DFT results

* cyclo[CCCH2CH2CCCH2CH]_ad + O_ad → cyclo[CCCH2CH2CCCHCH]_ad + OH_ad on the (0001) surface of Ru: RPBE//rev-vdW-DF2 ETS − EIS, with the reactants adsorbed separately as the initial state 1.67 eV
* the gas-phase dissociative ionization e⁻ + MoOCl(OH) → MoOCl + OH⁺ + 2 e⁻: PBE0-D3(BJ)//ωB97X-D3(BJ) (remark: not checked against measurements) thermochemical onset at 0 K 17.41 eV
* La/Sc co-doped SrTiO3 perovskite (4 La replacing Sr and 4 Sc replacing Ti per 8 f.u.), one quasi-random cell, stress-free, space group P1, pseudocubic axes a ≤ b ≤ c: LDA (remark: not checked against measurements; omits the quantum motion that keeps real SrTiO3 non-polar; includes local shifts around the defects) site-averaged Ti polar displacement δa 0.037 Å, mean polar displacement Δ_Ti along b 0.027 Å, mean polar displacement Δ_Ti along c 0.053 Å
* orthorhombic Ba2Bi3 (space group Immm, orthorhombic), r2SCAN structure, axes a < b < c: LAK (remark: without dispersion, so weakly bound layers or chains may lie too far apart) ⟨vF⟩ 7.60 ×10⁵ m/s
* polar o-ZrO2 with 25% of the cations replaced by Ti, stress-free, one quasi-random Zr24Ti8O64 cell, uniform polarization reversal with oxygen crossing the cation planes, through Pbcm: r2SCAN+rVV10 volume per cation site at the transition state 31.88 Å^3, calculated band gap (at the transition state) 3.16 eV
* dissociation of SiH3F* into SiH2F* and H* on Si-terminated hexagonal MoSi2(10-11): harmonic transition-state theory on optB88-vdW//rev-vdW-DF2 (remark: the same calculation in rev-vdW-DF2 missed its lab check on barriers; the surface itself rearranges; a pose with a barely broken bond is lower; the saddle is mainly another motion than the bond's breaking) log10 of the reverse rate constant in s⁻¹ at 300 °C, per site at unit coverages 4.7
* dissociative electron attachment to gas-phase IrO2(OH)2 forming OH⁻ and IrO2(OH): ωB97M-V//ωB97X-D3(BJ) (remark: not checked against measurements) thermochemical onset at 0 K -0.10 eV
* rhombohedral B6O (space group R-3m, rhombohedral): RPBE//rev-vdW-DF2 (remark: not checked against measurements) ΔfH at T = 298 K, harmonic, referenced to α-B + O2(g) at p(O2) = 1 bar -0.642 eV/atom